DFT results

compound; case; functional; remark; result
a-In–Ga–Zn–O with cation ratio In:Ga:Zn = 2:1:3; "O atom (bonded to 1 In and 2 Zn; 3.39 Å from the defect) at interstitial H (charge +1; as a hydroxyl; nearest metals Ga at 2.2 Å, Zn at 2.4 Å, Zn at 2.6 Å, Ga at 2.9 Å and In at 2.9 Å)"; LAK on r2SCAN geometries; "such values missed their lab check; a learned potential made the glass"; ¹⁷O NMR quadrupolar coupling parameter C_Q 5.10 MHz
a-In–Ga–Zn–O with cation ratio In:Ga:Zn = 1:2:1; "O atom (of a hydroxyl; neighbours Ga at 1.93 Å (which has 4 O), Zn at 1.98 Å (4 O), In at 2.43 Å (6 O); H at 0.985 Å; 0.99 Å from the defect) at an O vacancy holding two H (charge +2; as one H on metal and a hydroxyl; the missing O was bonded to 2 Ga and 1 Zn; nearest metals Ga at 1.6 Å, Zn at 2.7 Å, Ga at 2.8 Å, Ga at 2.8 Å and Ga at 3.1 Å)"; HSE06 on r2SCAN geometries; "such values missed their lab check; a learned potential made the glass"; "¹⁷O NMR quadrupolar coupling parameter C_Q -4.29 MHz; asymmetry parameter η of the electric field gradient tensor 0.43"
indium gallium oxide (amorphous, 1 In per 5 Ga); "O atom (bonded to 1 In and 2 Ga; to 2 Ga without the defect; 3.52 Å from the defect) at an O vacancy (charge 0; the missing O was bonded to 1 In and 2 Ga; nearest metals Ga at 1.4 Å, In at 2.0 Å, Ga at 2.7 Å, Ga at 2.9 Å and Ga at 3.3 Å)"; LAK on r2SCAN geometries; "such values missed their lab check; a learned potential made the glass"; ¹⁷O NMR quadrupolar coupling parameter C_Q 5.07 MHz
a-In–Ga–Zn–O with cation ratio In:Ga:Zn = 1:4:1; "O atom (bonded to 2 In, 1 Ga and 1 Zn; 2.32 Å from the defect) at interstitial H (charge -1; as a hydroxyl; nearest metals In at 2.4 Å, Ga at 2.5 Å, Ga at 2.7 Å, In at 2.8 Å and In at 2.8 Å)"; LAK on r2SCAN geometries; "such values missed their lab check; a learned potential made the glass; metals trap two of the electrons, and in HSE06 such forms are almost never as stable as charge +1; includes a lasting rearrangement of the glass"; ¹⁷O NMR quadrupolar coupling parameter C_Q 3.35 MHz
gallium zinc oxide (amorphous, 1 Ga per 5 Zn); "O atom (bonded to 1 Ga and 2 Zn; 2.92 Å from the defect) at interstitial H (charge -1; as H on metal; nearest metals Zn at 1.6 Å, Zn at 1.7 Å, Ga at 3.3 Å, Zn at 3.4 Å and Zn at 3.5 Å)"; LAK on r2SCAN geometries; "such values missed their lab check; a learned potential made the glass; usually not the lowest form at this charge; includes a lasting rearrangement of the glass"; ¹⁷O NMR quadrupolar coupling parameter C_Q 6.14 MHz
indium zinc oxide (amorphous, 5 In per 1 Zn); "O atom (bonded to 2 In and 2 Zn; 2.54 Å from the defect) at an O vacancy with one H 3.4 Å away (charge -1; as H on metal; the missing O was bonded to 3 In and 1 Zn; the metals nearest to the vacant site are In at 1.7 Å, In at 2.0 Å, In at 2.4 Å, In at 2.5 Å and Zn at 3.7 Å)"; HSE06 on r2SCAN geometries; "such values missed their lab check; a learned potential made the glass; the structure isn't a minimum in HSE06; it may ionize in a larger cell; metals trap two of the electrons, and in HSE06 such forms are almost never as stable as charge +1"; ¹⁷O NMR quadrupolar coupling parameter C_Q -2.03 MHz
a-In–Ga–Zn–O with cation ratio In:Ga:Zn = 2:3:1; "O atom (bonded to 2 Ga; to 2 Ga and 1 Zn without the defect; 3.49 Å from the defect) at interstitial H (charge -1; as H on metal; nearest metals Ga at 1.7 Å, Zn at 1.7 Å, Ga at 2.5 Å, In at 3.5 Å and In at 3.6 Å)"; r2SCAN; "such values missed their lab check; a learned potential made the glass; usually not the lowest form at this charge; includes a lasting rearrangement of the glass"; "¹⁷O NMR quadrupolar coupling parameter C_Q -6.23 MHz; asymmetry parameter η of the electric field gradient tensor 0.63"
indium zinc oxide (amorphous, 1 In per 5 Zn); "O atom (bonded to 4 Zn; 2.52 Å from the defect) at an O vacancy holding two H (charge +2; as one H on metal and a hydroxyl; the missing O was bonded to 4 Zn; nearest metals Zn at 1.7 Å, Zn at 2.0 Å, Zn at 2.2 Å, Zn at 2.6 Å and In at 3.1 Å)"; HSE06 on r2SCAN geometries; "such values missed their lab check; a learned potential made the glass; includes a lasting rearrangement of the glass; the sign means little, as η is near 1"; ¹⁷O NMR quadrupolar coupling parameter C_Q 1.30 MHz
gallium zinc oxide (amorphous, 2 Ga per 1 Zn); O atom (bonded to 3 Ga and 1 Zn at 1.86 to 2.13 Å), pristine, quenched model 6; LAK on r2SCAN geometries; "such values missed their lab check; a learned potential made the glass"; ¹⁷O NMR quadrupolar coupling parameter C_Q 3.86 MHz
amorphous In-Ga-Zn oxide (In:Ga:Zn = 3:1:1); "O atom (bonded to 3 In; 2.79 Å from the defect) at an O vacancy holding one H (charge -1; as H on metal; the missing O was bonded to 2 In, 1 Ga and 1 Zn; nearest metals Zn at 2.0 Å, Ga at 2.1 Å, In at 2.3 Å, In at 2.5 Å and In at 3.2 Å)"; LAK on r2SCAN geometries; "such values missed their lab check; a learned potential made the glass; it may ionize in a larger cell; metals trap two of the electrons, and in HSE06 such forms are almost never as stable as charge +1"; ¹⁷O NMR quadrupolar coupling parameter C_Q 5.20 MHz
indium zinc oxide (amorphous, 2 In per 1 Zn); "O atom (bonded to 2 In and 1 Zn; to 2 In and 2 Zn without the defect; 2.38 Å from the defect) at an O vacancy (charge 0; the missing O was bonded to 3 In and 1 Zn; nearest metals In at 1.6 Å, Zn at 1.8 Å, In at 2.0 Å, In at 2.9 Å and In at 3.7 Å)"; LAK on r2SCAN geometries; "such values missed their lab check; a learned potential made the glass; includes a lasting rearrangement of the glass"; ¹⁷O NMR quadrupolar coupling parameter C_Q 3.87 MHz
a-In–Ga–Zn–O with cation ratio In:Ga:Zn = 3:2:1; O atom (bonded to 1 Ga and 3 Zn at 1.85 to 2.17 Å), pristine, quenched model 6; LAK on r2SCAN geometries; "such values missed their lab check; a learned potential made the glass"; ¹⁷O NMR quadrupolar coupling parameter C_Q 3.56 MHz